{"formula": "rutile TiO2", "case": "substitutional Ni impurity at the Ti site (Ni_Ti), charge +1, spin 1/2, about C1 symmetry, nucleus: Ti with 6 O at 1.80 to 2.19 Å, 2.19 Å from the atom with the most spin", "xc": "r2SCAN on HSE06 geometries", "remark": "hardly checked against measurements for such a metal; this charge is never the stable one; the ground state is unsure; in a test radical the isotropic part was over 25% off the all-electron value", "isotropic ⁴⁷Ti hyperfine coupling a [MHz]": 3.26, "axial ⁴⁷Ti hyperfine coupling b (A∥ = a + 2b) [MHz]": 0.19}
{"formula": "HfZrO4", "sg": "Pc", "case": "Al on Zr's site next to Ti on Hf's site, polar orthorhombic phase, Hf and Zr in alternate (001) planes, charge 0, spin 1/2, about C1 symmetry, nucleus: Ti with 7 O at 1.89 to 2.60 Å, part of the defect, 3.21 Å from the atom with the most spin", "xc": "DD-PBE0 on HSE06 geometries", "remark": "transition-metal guests' couplings missed their lab check; a lower, rearranged state exists", "isotropic ⁴⁷Ti hyperfine coupling a [MHz]": 0.25, "axial ⁴⁷Ti hyperfine coupling b (A∥ = a + 2b) [MHz]": -0.15}
{"formula": "antiferrodistortive SrTiO3", "case": "substitutional Cr impurity at the Ti site (Cr_Ti), charge -1, spin 3/2, about C1 symmetry, nucleus: Ti with 6 O at 1.86 to 2.05 Å, 3.84 Å from the atom with the most spin, mean of 3 alike", "xc": "HSE", "remark": "hardly checked against measurements for such a metal; some of the distortion may be the host's own; its structure isn't quite that of the measured centre", "isotropic ⁴⁷Ti hyperfine coupling a [MHz]": 0.92, "axial ⁴⁷Ti hyperfine coupling b (A∥ = a + 2b) [MHz]": -0.02}